DFT results

r2SCAN+rVV10 and r2SCAN run on SrAg₂SnSe₄ [I222, no. 23] finished: C44 = 13.5 GPa, C55 = 15.1 GPa, C66 = 15.7 GPa
r2SCAN+rVV10 and r2SCAN run on ordered Sn₀.₈Ge₀.₂Te₀.₈Se₀.₂ [R3m, no. 160] finished: C11 = 82.7 GPa, C12 = 20.5 GPa, C13 = 24.5 GPa, C33 = 41.8 GPa, C44 = 13.9 GPa, C14 = 13.3 GPa